DFT results

Crystal & Symmetry & Case & Method & Remark & me* [m_e] \\
\hline
ordered Ge0.75Si0.25C & P-6m2 & - & rev-vdW-DF2 & - & 0.36 \\
KIBr2 & R-3m & - & DFT-HSE06 & - & 0.67 \\
Ti2HfBa3O9 & Amm2 & -2.25% biaxial strain in the (010) plane, other dimensions held & DFT-r2SCAN & - & 1.51 \\
ZrHfGe2O8 & Cm & - & DFT-r2SCAN & - & 0.53 \\
SbAs3Te6 & P21/m & +2.4% biaxial strain in the (001) plane & DFT-r2SCAN & - & 0.18 \\
Rb2SBr4 & I4/mmm & +4.5% shear strain between [100] and [001] & PBEsol+D3 & doubtful & 0.60 \\
CsAu (cesium auride) & Pm-3m & at 8 GPa & DFT-PBEsol & doubtful & 0.06 \\
C5H5N3O & P-1 & - & MS1 & - & 2.25 \\
Ag2CaS2 & P-3m1 & at 5 GPa & DFT-PBEsol & - & 0.17 \\
SnHgAu2SSe3 & Cm & - & DFT-HSE06 & doubtful: the gap is so narrow that the bands may be inverted & 0.08 \\
TiS2O6 & P-3m1 & - & r2SCAN+D3(BJ) & doubtful & 1.72 \\
C4H10Br2CuN10 & P-1 & at 4 GPa & rVV10 & doubtful & 4.32 \\
M-fergusonite lutetium niobate & - & - & HISS & doubtful & 1.39 \\
C10H8Cl2F2N2Pt & P-1 & at 0.5 GPa & DFT (LDA) & - & 2.06 \\
AgKO2 & Pmmm & - & DFT-PBEsol & - & 0.71 \\
C12H10Cl2HgN2O4 & P-1 & at 1.5 GPa & HSE06+D3(BJ) & doubtful & 3.27 \\